Calculated properties

fluorinated monoclinic HfO2(-111) surface (18.3 F/nm²), Si atom (bonded to 4 O) of intact adsorbed Si(OEt)4, coverage = 0.76/nm2; r2SCAN+rVV10 (remark: the surface is metastable, as it has a lower form; a bond of the surface opens); shortest Si–O bond length: 1.59 angstrom; length of the longest silicon–oxygen bond: 1.67 angstrom; z coordinate relative to the highest non-hydrogen atom of the slab without adsorbate: 2.9 angstrom